Calculated properties

Sn2S3Se (space group Pm) was studied in PBE+D3(BJ), where its average interlayer distance d equals 5.868 Å.